DFT results

Within GGA-PBE, the (11-20) surface of ScInN2 [P3m1] (5.3 Å film) (remark: doubtful: it includes the strain energy of another functional's geometry) is found to have a specific surface energy of 1.46 J/m².
the CsCl-type FeRh (110) surface (d_slab = 12.8 Å) was studied in GGA-PBE, where its specific surface energy equals 1.90 J/m².
The (10-11) surface of trigonal Te [P3121] (9.5 Å film) was studied in PBEsol+SOC (remark: doubtful: it includes the strain energy of another functional's geometry), where its specific surface energy equals 0.21 J/m².
Within PBE+D3(BJ), the cubic AlAs (110) surface (d_slab = 8.0 Å) (remark: doubtful: it includes the strain energy of another functional's geometry) is found to have a specific surface energy of 0.96 J/m².
the MnCu5 (001) surface [P2/m] (d_slab = 6.3 Å) was studied in GGA-PBEsol (remark: doubtful: it includes the strain energy of another functional's geometry), where its specific surface energy equals 1.91 J/m².
the MgO (001) surface [Pm-3n] (d_slab = 9.4 Å) was studied in rigid-ion Morse (force field), where its specific surface energy equals 1.57 J/m². Measurements on MgO (Fm-3m) find a surface energy of 1.2 J/m² ((001) face, extrapolated to 0 K, cleavage or contact angle).
Within MACE-MPA-0 (machine-learned potential), the (110) surface of SiO2 [I-4] (6.3 Å film) (remark: doubtful) is found to have a specific surface energy of 1.59 J/m². In experiments on SiO2 (amorphous), the mean surface energy is 0.259 J/m² (296 K, surface enthalpy, dried precipitated silica gel, heat of solution calorimetry).
the V3CN2 (10-10) surface [P-3m1] (d_slab = 7.6 Å) was studied in PET-OMat-S (machine-learned potential), where its specific surface energy equals 2.10 J/m².
The (11-20) surface of MnFe2Co [P3m1] (6.1 Å film) was studied in MEAM (force field), where its specific surface energy equals 2.10 J/m².
Within MACE-MPA-0 (machine-learned potential), the Ga4AlPAs4 (100) surface [I-4m2] (d_slab = 8.0 Å) is found to have a specific surface energy of 0.60 J/m².
Within GGA-PBEsol, the SrPtSi (001) surface [P213] (d_slab = 12.9 Å) is found to have a specific surface energy of 1.29 J/m².
Within PET-OMAD-S (machine-learned potential), the SnGeSeTe (11-20) surface [R3m] (d_slab = 6.3 Å) is found to have a specific surface energy of 0.49 J/m².
Within PET-OMAD-S (machine-learned potential), the NaBiTe2 (11-20) surface [R3m] (d_slab = 10.5 Å) is found to have a specific surface energy of 0.01 J/m².
Within CHGNet 0.3.0 (machine-learned potential), the TiPt8 (001) surface [I4/mmm] (d_slab = 5.9 Å) is found to have a specific surface energy of 1.32 J/m².
Within GGA-PBEsol, the GeSi2C2Sn (11-20) surface [P3m1] (d_slab = 7.0 Å) is found to have a specific surface energy of 1.05 J/m².
Within GGA-PBEsol, the Ga3PAsSb (010) surface [Imm2] (d_slab = 8.1 Å) is found to have a specific surface energy of 0.63 J/m².